DFT results

With PBEsol, we obtain for gadolinium niobate (C2/c, #15) a shortest distance from Gd to its first shell of neighbours of 2.327 Å and a longest distance from Gd to its first shell of neighbours of 2.437 Å.
With rVV10, we obtain for C7H7ClO4 (P-1, #2) (external pressure of 2 GPa) (remark: doubtful: two programs disagree under rVV10) a mean electron mass of 6.30 m_e.
With r2SCAN+D3(BJ), we obtain for C6H14N4O6 (P21/c, #14) ((100)-plane biaxial strain: +4.5%) a calculated smallest direct gap of 3.573 eV.
Calculations on Y6CuAuAl4 (I4/mmm, #139) (cell parameters taken from Sc6CuAuAl4) with r2SCAN yield a mean distance to the nearest neighbour of 2.896 Å and a mean distance from the Y site to its first shell of neighbours of 3.057 Å.
With r2SCAN+SOC, we obtain for MgCd3ZnS3Se2 (P1, #1) (ordered, space group P1, 45% unlike pairs) (remark: doubtful: it includes the strain energy of another functional's geometry) an energy relative to the Cm order with 37% unlike pairs of -7.996 meV/atom.
Calculations on CsCl-type lead telluride with TPSS yield a density of states within about 0.2 eV of the Fermi level of 0.615 states/eV per atom and a mean Fermi velocity of 6.188 10⁵ m/s.
Calculations on InGaAl2BP5 (Cm, #8) with vdW-DF2 yield a hole mass (harmonic mean over directions) of 0.431 m_e.
Calculations on ScAg2O4 (I41/a, #88) ((001) biaxial strain, ε∥ = +2%, ε⊥ = 0) with r2SCAN yield an energy relative to the unstrained cell of 9.560 meV/atom and a mean in-plane stress, positive in tension of 6.737 GPa.